Simulation summary

SCAN run on Cd2Sn2AsSb3 (space group C2), Bi at the Cd position, substitution level 1/8 (remark: doubtful: it includes the strain energy of another functional's geometry) finished: substitution energy = 1.36 eV
PBEsol run on Fe8Co2Si (space group C2/m), (100) surface, d_slab = 6.9 Å finished: total magnetic moment per atom = 2.05 μB per atom
rev-vdW-DF2 run on Zr3O, (11-20) thin film, film thickness ~11 Å finished: N(E) within ~0.2 eV of EF = 0.880 states/eV per atom
HSE06+D3 run on ordered Hf0.75Ti0.25Se2 (space group R-3m) finished: lattice constant a = 7.384 Å, unit-cell edge length c = 19.41 Å, crystallographic density Dx = 6.606 g/cc, mean nearest-neighbor separation = 2.605 Å, average interlayer spacing = 6.470 Å
PBEsol run on AmI2 (space group P21/c) finished: largest on-site spin moment = 6.627 μ_B
HSE06 run on TiTa2NbC4 (space group P4/mmm) (remark: doubtful) finished: N(E) within ~0.2 eV of EF = 0.284 states/eV per atom
PET-OMAD-S (machine-learned potential) run on ordered Rb0.5Li0.5Br (space group Immm), (100) surface, d_slab = 6.4 Å finished: surface formation energy = 0.25 J/m2
SOGGA run on UFe2Si2 (space group I4/mmm), (100) surface, d_slab = 3.9 Å finished: vacuum work function = 4.30 eV
HSE06 run on Ni5CuGe2 (space group Pbam), neutral Ni on the Cu site, 32 atoms per supercell finished: N(E) within ~0.4 eV of EF = 0.281 states/eV per atom
PET-OMat-S (machine-learned potential) run on Sr2Ni2As2N (space group C2/m) finished: modulus of rigidity (Hill average) = 28.75 GPa, Hill-averaged Young's modulus = 74.42 GPa, Poisson's ratio (Voigt–Reuss–Hill average) = 0.294, aggregate compressional wave velocity VP = 4.179 km s⁻¹, polycrystalline transverse sound velocity = 2.256 km s⁻¹, Debye temperature from elastic wave velocities = 280.1 K
vdW-DF2 run on Ba4ZnHgO6 (space group Cc) (remark: doubtful: it includes the strain energy of another functional's geometry) finished: energy relative to the composition-weighted average of Ba2ZnO3 and Ba2HgO3 in their C2/c forms = 10.40 meV atom⁻¹
r2SCAN run on ordered Sr0.5Ca0.5Ga2 (space group F-43m) finished: lattice constant a = 8.025 Å
HSE06 run on La3RhNi2Sn3 (space group P-62m), (10-10) surface, d_slab = 6.4 Å (remark: doubtful: it includes the strain energy of another functional's geometry) finished: surface formation energy = 1.16 J/m2
PBEsol+D3(BJ) run on KB3H8 (space group Cmcm), neutral K-site vacancy, pure-element reservoirs, 72-atom supercell (remark: doubtful: it includes the strain energy of another functional's geometry) finished: formation enthalpy = 5.30 eV
PBEsol run on Y6Au5Sn (space group Cmmm), (010) surface, 15.2 Å film finished: surface formation energy = 1.04 J/m2
r2SCAN run on Ti3Rh3Pt3Cu2Pd (space group P-1) finished: E_f = -0.75 eV per atom
SCAN+rVV10 run on Rh2In3, (0001) thin film, ca. 11 Å thick, outermost indium exchanged for gallium finished: N(E) within ~0.2 eV of EF = 0.484 states/eV per atom
HSE06 run on Hf2WTiO8 (space group Cmm2) finished: largest on-site spin moment = 0.729 μ_B
r2SCAN+rVV10 run on K5AuCl4 (space group C2/m), (010) surface, d_slab = 6.7 Å finished: IP = 4.87 eV
HISS run on CuNiSbS3 (space group P212121), (001) surface, 12.1 Å film finished: theoretical minimum vertical band gap = 2.359 eV
r2SCAN run on Ni2HfGe2 (space group P4/nmm) finished: atomic volume = 14.4 Å³/atom
r2SCAN run on Zr3MoRu2Si3 (space group Amm2), (010) surface, d_slab = 17.7 Å finished: N(E) within ~0.2 eV of EF = 0.483 states/eV per atom
rev-vdW-DF2 run on TiAu2Zn2 (space group Cmcm), (001) surface, d_slab = 6.5 Å (remark: doubtful: it includes the strain energy of another functional's geometry) finished: surface formation energy = 1.40 J/m2
PET-OMat-S (machine-learned potential) run on B2NP (space group P-4m2), (100) surface, 4.3 Å film finished: surface formation energy = 1.62 J/m2
PBEsol run on α-CuAlBr4, (101) surface, d_slab = 5.0 Å finished: IP = 6.00 eV
MACE-MPA-0 (machine-learned potential) run on La3NOS2 (space group C2/m) finished: atomic volume = 23.2 Å³/atom
rev-vdW-DF2 run on MnBr2 (space group P6_3mc), neutral Mn-site vacancy, 24 atoms per supercell finished: cell spin magnetic moment = 33 μ_B, largest on-site spin moment = 4.395 μ_B
r2SCAN+D3(BJ)-ATM run on ordered Mg0.5Zn0.5S (space group Pnma), (010) surface, d_slab = 5.5 Å finished: IP = 5.87 eV
HSE03 run on RuCo2CuAl4 (space group I4/mmm), (100) surface, 7.9 Å film (remark: doubtful) finished: vacuum work function = 4.88 eV
PBEsol run on La2Fe3 (space group P-3m1) finished: E_f = 0.06 eV per atom
PBEsol run on Sn2Ge3 (space group C2/m), P substituting for Ge (site 2 of 3), 1 in 18 finished: N(E) within ~0.4 eV of EF = 0.189 states/eV per atom
PBEsol run on YbRu2Ge2 (space group I4/mmm), (100) surface, 4.2 Å film (remark: doubtful: the average over energy may be far from the value at the Fermi level itself, and can even change the other way) finished: N(E) within ~0.2 eV of EF = 2.164 states/eV per atom